Calculated properties

Cu Σ11(332) grain boundary by LDA (Quantum ESPRESSO, on a learned potential's structure) => grain boundary energy per unit area 0.904 J/m²